DFT results

## CaNH [Pnma]
PBE results
atomic volume: 12 Å³/atom